ωB97M-V//ωB97X-D3(BJ) predicts that the product adduct in the gas-phase ligand-exchange reaction of TaH(CH3)2Cl2 with AlH3 to give TaH2(CH3)Cl2 and AlH2(CH3) (S = 0) (remark: not checked against measurements) has a H − H(separated reactants) at 298 K of -104.8 kJ mol⁻¹.

r2SCAN-D4//ωB97X-D3(BJ) predicts that the reactant complex of the gas-phase oxidative addition Rh(EtCp)(CO) + SiH2Cl2 → Rh(SiH2Cl)(EtCp)Cl(CO) (singlet) (remark: not checked against measurements) has a H − H(separated reactants) at 298 K of -75.9 kJ mol⁻¹.

PW6B95-D3(BJ)//ωB97X-D3(BJ) gives an intermediate in the gas-phase ligand metathesis SnCl2 + Ga(CH3)3 → Sn(CH3)Cl + Ga(CH3)2Cl (singlet spin state, old bonds retained alongside the new) (remark: not checked against measurements) a H − H(separated reactants) at 298 K of -50.9 kJ mol⁻¹.

r2SCAN-D4//ωB97X-D3(BJ) gives the product adduct in the gas-phase ligand-exchange reaction of CoCl2 with AlI3 to give CoClI and AlClI2 (spin multiplicity 4) (remark: not checked against measurements) a H − H(separated reactants) at 298 K of -181.1 kJ mol⁻¹.

PBE0-D3(BJ)//ωB97X-D3(BJ) predicts that the product complex of the gas-phase protolysis Nb(N(CH3)2)5 + CH3CH(CH3)OH → Nb(CH3CH(CH3)O)(N(CH3)2)4 + HN(CH3)2 (S = 0) (remark: not checked against measurements) has a H − H(separated reactants) at 298 K of -94.3 kJ mol⁻¹.

r2SCAN-D4//ωB97X-D3(BJ) predicts that the reactant complex of the gas-phase reaction WCl5 + SiH3OH → W(OSiH3)Cl4 + HCl (doublet; second reactant: a molecular model of a lone silanol, in its smallest model; surface modeled: silica) (remark: not checked against measurements; strong spin-orbit coupling is left out) has a H − H(separated reactants) at 298 K of -65.0 kJ mol⁻¹.

PBE0-D3(BJ)//ωB97X-D3(BJ) (ωB97X-V for some structures) predicts that the reactant complex of the gas-phase oxidative addition Ru(cymene) + CH3OH → RuH(cymene)(CH3O) (triplet; cymene: p-cymene) (remark: not checked against measurements) has a H − H(separated reactants) at 298 K of -58.2 kJ mol⁻¹.

PBE0-D3(BJ)//ωB97X-D3(BJ) predicts that the Ta(NH2)F4···NH3 precursor complex on the gas-phase protolysis pathway to Ta(NH2)2F3 + HF (S = 0) (remark: not checked against measurements) has a H − H(separated reactants) at 298 K of -96.9 kJ mol⁻¹.

PW6B95-D3(BJ)//ωB97X-D3(BJ) gives the pre-reaction complex of the gas-phase ligand exchange Ti(CH3)Cl3 + Al(C2H5)3 → Ti(C2H5)Cl3 + Al(C2H5)2(CH3) (S = 0) (remark: not checked against measurements) a H − H(separated reactants) at 298 K of -35.8 kJ mol⁻¹.

PBE0-D3(BJ)//ωB97X-D3(BJ) gives the Zn(C2H5)2···NH2 pre-reaction complex for gas-phase abstraction leading to Zn(CH3CH)(C2H5) + NH3 (S = 1/2) (remark: not checked against measurements) a H − H(separated reactants) at 298 K of -95.2 kJ mol⁻¹.

PBE0-D3(BJ)//ωB97X-D3(BJ) gives the reactant complex of the gas-phase protolysis RuF5 + HBr → RuBrF4 + HF (quartet) (remark: not checked against measurements) a H − H(separated reactants) at 298 K of -74.7 kJ mol⁻¹.

r2SCAN-D4//ωB97X-D3(BJ) predicts that an intermediate of the gas-phase reaction Zr(N(CH3)2)4 + Si(NH2)4 → Zr(N(CH3)2)3(NH2) + Si(NH2)3(N(CH3)2) (singlet, with both the old and the new bonds; second reactant: a molecular model of an amino group; surface modeled: silicon nitride) (remark: not checked against measurements) has a H − H(separated reactants) at 298 K of -56.1 kJ mol⁻¹.

r2SCAN-D4//ωB97X-D3(BJ) gives the product complex of the gas-phase abstraction VCl4 + CH3 → VCl3 + CH3Cl (triplet) (remark: not checked against measurements) a H − H(separated reactants) at 298 K of -93.2 kJ mol⁻¹.

r2SCAN-D4//ωB97X-D3(BJ) predicts that an intermediate in the homogeneous gas-phase conversion of Mo(CH2CHCH2)4 and HCl into Mo(CH2CHCH2)3Cl and CH3CHCH2 via protolysis (singlet electronic state, Mo still bonded to C and H newly bonded to C, no other reacting bonds present) (remark: not checked against measurements) has a H − H(separated reactants) at 298 K of 53.0 kJ mol⁻¹.

PW6B95-D3(BJ)//ωB97X-D3(BJ) gives the product complex of the gas-phase ligand exchange Mo(N(CH3)2)4 + AlH3 → MoH(N(CH3)2)3 + AlH2(N(CH3)2) (S = 0) (remark: not checked against measurements) a H − H(separated reactants) at 298 K of -146.1 kJ mol⁻¹.

ωB97M-V//ωB97X-D3(BJ) gives the pre-reactive complex of CH3CH(CH3)OH and Cu(acac)2 on the gas-phase protolysis path eliminating acacH to give Cu(CH3CH(CH3)O)(acac) (doublet; Hacac: acetylacetone (enol), acac: acetylacetonate) (remark: not checked against measurements) a H − H(separated reactants) at 298 K of -40.4 kJ mol⁻¹.